Compound	Theory	Calculated direct band gap [eV]
CdI2-type GeS<sub>2</sub>	HSE	2.00